We ran DD-RSH-CAM on Be on Li's site in ferroelectric LiTaO3 (space group R3c) (remark: this method missed its lab check on levels) and found that its emission width at 300 K (hole capture at charge 0) is 0.67 eV. We ran DD-RSH-CAM on magnesium-site silver (Ag_Mg) in cubic ordered Mg0.75Cd0.25Te (space group P-43m) (ordered alloy) (remark: this method missed its lab check on levels) and found that its emission width at 300 K (electron capture at charge 0) is 0.27 eV. We ran HSE06 hybrid DFT on lead-site rhodium (Rh_Pb) in tetragonal perovskite PTO and found that its emission width at 300 K (electron capture at charge 0) is 0.48 eV. When aluminum-site silver (Ag_Al) in monoclinic Al7BN8 (space group Cm) (chemically ordered alloy, 4b site, 4 N neighbors, mean bond length 1.90 Å) is calculated with DD-RSH-CAM, the emission width at 300 K (electron capture at charge -1) is 0.58 eV. We ran DD-RSH-CAM on magnesium-site bismuth (Bi_Mg) in tetragonal magnesium fluoride and found that its emission width at 300 K (hole capture at charge 0) is 0.86 eV. We ran HSE06 hybrid DFT on oxygen-site nitrogen (N_O) in rhombohedral yttrium oxyfluoride (remark: not checked against measurements) and found that its emission width at 300 K (electron capture at charge 0) is 0.72 eV.